DFT results

CaPd4Au8 (space group I4/mmm) by RPBE (remark: −2.28 eV on another face) -> O adsorption energy minus OOH adsorption energy (RPBE) -1.86 eV